r2SCAN meta-GGA run on ScP2S4I [P4/mmm, #123] finished: volume = 24.5 Å³/atom